Simulation summary

Task: estimate the r²SCAN result for RaPdO₂ (Cmcm, no. 63).
Answer: calculated band gap 1.91 eV

Q: What does HSE06+D3 give for GeH (P63/mmc)?
A: The volume is 20.3 Å³ per atom.

Q: What does r²SCAN give for Li₄SrPt (P6/mmm, no. 191)?
A: The volume is 20.4 Å³ per atom.

Task: estimate the r2SCAN+rVV10, from the Fermi surface result for Ti₃Mo₃Al₂ (R32, no. 155).
Answer: mean plasma frequency 2.68 eV

Q: What does r²SCAN give for Cs₄PtH₄ (I4/mmm, no. 139)?
A: The strongest infrared line is 414 cm⁻¹, the strength of the strongest infrared line is 4683 km/mol per formula unit, the strength per volume of all the infrared lines is 37.37 km/mol per Å³, the share of the strongest infrared line in the strength of all is 48 % and the highest vibration at Γ, without the longitudinal shift is 1963 cm⁻¹.

Q: What does r²SCAN give for ScNiGe (Pnma, no. 62)?
A: The net magnetic moment is 0.00 μB per atom.

Q: What does LDA give for Nb₃AlB₅ (P6̄2m, no. 189)?
A: The net magnetic moment is 0.00 μB per atom.

Q: What does r²SCAN give for KBaCu₂P₂ (P3̄m1, no. 164)?
A: The formation energy is -0.62 eV per atom.

Task: estimate the r²SCAN result for NaAl2Ge (P4/nmm).
Answer: net magnetic moment 0.00 μB per atom

Task: estimate the r²SCAN result for NbPdSi (Pnma, no. 62).
Answer: energy above competing phases -19 meV/atom and states at Fermi level 0.55 per eV per atom

Task: estimate the r²SCAN result for Li5La3 (P4/mmm).
Answer: volume 27.1 Å³ per atom

Task: estimate the HSE06+D3 result for Si5H3Cl (P3).
Answer: calculated band gap 1.85 eV

Q: What does r²SCAN give for Na3Ga5S6 (C2/m) (remark: without LO-TO splitting)?
A: The highest zone-center phonon frequency is 364 cm⁻¹.

Q: What does r²SCAN give for NaLiMoO₄ (Imma, no. 74)?
A: The density is 3.73 g/cm³, the energy above competing phases is 30 meV/atom and the cohesive energy is 5.06 eV/atom.

Q: What does HSE give for AgZn₂GaSe₄ (I4̄, no. 82)?
A: The calculated least direct gap is 1.58 eV.

Q: What does r²SCAN give for NaRh₂P₂ (Amm2, no. 38)?
A: The width of the hyperbolic range of photon energy is 0.21 eV, the chroma C* is 10, the lightness L* is 69, the redness a* is -3, the yellowness b* is -10 and the least plasma energy over polarisations is 1.00 eV.

Q: What does r²SCAN give for KNa₂Ag₃P₂ (R3̄m, no. 166)?
A: The static dielectric constant is 16.4.

Task: estimate the r2SCAN+rVV10 result for BiCdO₂I (Cmc2₁, no. 36).
Answer: density 7.13 g/cm³, energy above competing phases 18 meV/atom and cohesive energy 3.38 eV/atom

Task: estimate the r2SCAN+rVV10 result for NaNbOF₄ (C2, no. 5).
Answer: density 3.39 g/cm³, energy above competing phases -2 meV/atom and cohesive energy 5.31 eV/atom

Task: estimate the r2SCAN+rVV10 with independent particles and HSE06's gap result for LiSbS2 (P21/m).
Answer: electronic permittivity by independent particles 7.71, spread of the onset of absorption between polarisations 0.68 eV, limiting solar efficiency of a film 500 nm thick 29.3 % and absorption coefficient at 589 nm 6.05 per μm

Task: estimate the r²SCAN result for Mg₄HfAl₃B₄ (P3m1, no. 156).
Answer: volume 14.7 Å³ per atom

Q: What does r²SCAN give for ScCuBe4 (F-43m)?
A: The density is 3.64 g/cm³, the energy above competing phases is 194 meV/atom, the cohesive energy is 3.88 eV/atom and the states at Fermi level is 0.63 per eV per atom.

Task: estimate the HSE result for LuTiNbO₆ (Cm, no. 8).
Answer: formation energy -3.22 eV per atom

Q: What does r2SCAN+rVV10 give for NaBaGe₃Te (Cmcm, no. 63)?
A: The volume is 29.2 Å³ per atom.